First-principles data

Ge_Ga substitutional defect at the 180° DW on (213̄0) in wz-GaN, an IDB* with a kink every 2½ cells, whose step moves those kinks, charge +1, one defect per 87 Å² of wall by PBEsol on r²SCAN+rVV10 geometries (remark: not checked against measurements) → domain-wall motion barrier without the defect, for the same wall area 1.095 eV
Ta in place of Hf paired with N in place of O at the 180° domain wall on (100) in polar orthorhombic (Pca21) HfO2, with the tetragonal pattern reversed and the polar layers in register, charge 0, defect at (0, 0, 0) and (0.25, -0.25, 0.25) of the non-polar parent's cell, 3-fold O site, one defect per 51 Å² of wall, wall moving with oxygen crossing the cation plane by LDA on r²SCAN+rVV10 geometries (remark: not checked against measurements) → domain-wall motion barrier without the defect, for the same wall area 0.124 eV
substitutional Sr atom occupying the Hf site at the (011) wall between head-to-tail 90° domains in polar orthorhombic HfO₂ (Pca21), a twin that exchanges b and c, by the operation (a,c,b), charge -2, defect at (0, 0, 0) of the non-polar parent's cell, one defect per 74 Å² of wall, wall moving with oxygen staying in its cation tetrahedron by PBEsol on r²SCAN+rVV10 geometries (remark: not checked against measurements) → domain-wall motion barrier without the defect, for the same wall area 0.079 eV